DFT results

At the r2SCAN level, a cadmium substitutional on aluminum in YAl3N4 [Cm] (ordered compound, not a random alloy, Wyckoff site 2a, 4 × N at d_avg = 1.96 Å) shows a nearest-neighbor Cd-N distance (charge state 0) of 2.22 Å, a magnitude of the Cd displacement from its lattice site for defect charge 0 of 0.12 Å, a nearest-neighbor Cd-N distance (charge state -1) of 2.25 Å and a magnitude of the Cd displacement from its lattice site for defect charge -1 of 0.07 Å.